First-principles data

Formula & Space group & System & Functional & Result \\
\hline
Bi1 S5 Sb2 & #12 & - & r²SCAN+rVV10 & heat of formation -0.3 eV/atom \\
Ni2Ge3O6(CO3)2 & C2/m & - & HSE06 & average altermagnetic spin splitting (HSE06) 0.067 eV \\
Hf1 N4 O4 Sc7 & #65 & - & r²SCAN & bulk modulus 207 GPa \\
Rh2 Sc1 V1 & #225 & - & r²SCAN & volume 15 Å³ per atom \\
Ba1 O3 Re1 & #194 & - & HSE06 & heat of formation -2.1 eV/atom \\
F6 Sb1 Sc1 & #1 & - & r²SCAN+rVV10 & volume 15 Å³ per atom \\
orthorhombic-II ZrO2 & - & - & PBEsol & net magnetization 0.0 μB per atom \\
Ba4CuInBi4 & P21/c & - & r²SCAN & net magnetization 0.0 μB per atom \\
Cd4 O3 Te1 & #215 & - & r²SCAN & bulk modulus 80 GPa \\
Se5 Ta2 & #6 & - & r²SCAN+rVV10 & heat of formation -0.8 eV/atom \\
Na1 Si2 W1 & #129 & - & r²SCAN & ρ_calc 6.04 g/cc; formation energy ΔEcp relative to the most competing phases 38 meV atom⁻¹; cohesive energy (E_coh) 4.79 eV/atom; DOS(EF) 0.22 per eV per atom \\
Mo1 N2 Ni1 & #194 & double counting: fixed, bands: r2scan, kelvin: 600 & r²SCAN+DMFT at 600 K with a fixed double counting & relative DMFT spectral weight of the magnetic ions at the poorer gap edge (taken as 0 for no gap or a gap set by a wide band) 0.00 % \\